compound & symmetry & case & method & computed electronic band gap [eV] \\
\hline
orthorhombic Sr₂Cu₂SiGe & Pmm2 & +2% biaxial (001) strain at constant perpendicular cell length & DFT (PBE) & 0.00 \\
HgZnSSe & R3m & +3% biaxial strain in the (0001) plane & DFT (PBEsol) & 0.00 \\